First-principles data

Task: estimate the LDA (VWN) result for Cu2CoSn [Fm-3m] (at 8 GPa).
Answer: net spin moment 0.11 μB per atom